YAlC (space group Cmcm) was studied in linear response in PBEsol, where its dimensionless e-ph coupling constant equals 0.17.
Measurements on Y2O3 (C2/m) find a density of 5.43 g/cm³ (monoclinic). Measurements on Y2O3 (Ia-3) find a cohesive energy of 7.257 eV per atom (heats of formation). monoclinic Y2O3 (space group C2/m) was studied in r2SCAN meta-GGA, where its ρ_calc equals 5.45 g cm⁻³, its formation energy ΔEcp relative to the most competing phases equals 34 meV/atom and its energy of cohesion equals 7.19 eV atom⁻¹.